Simulation summary

| formula | space group | functional | result |
|---|---|---|---|
| Al1 B1 N2 | P$\bar{4}$m2, No. 115 | WC | calculated smallest valence-to-conduction band gap at the same k-point 3.029 eV |
| Fe3 Mo1 | Pm$\bar{3}$m, No. 221 | DFT (PBEsol) | enthalpy of formation 0.02 eV/atom |